substitutional beryllium on an tantalum site in a-TaB<sub>2</sub>, avg. over sites / PBEsol on r2SCAN geometries (remark: not checked against measurements; a learned potential made the glass; some hops end in hardly any well; some hops differ from the host atom's; only 2 sites gave a value; sites were chosen for an easy hop of the host's atom) / vacancy-hop activation energy relative to Ta self-diffusion (migration barrier difference minus binding energy): -0.87 eV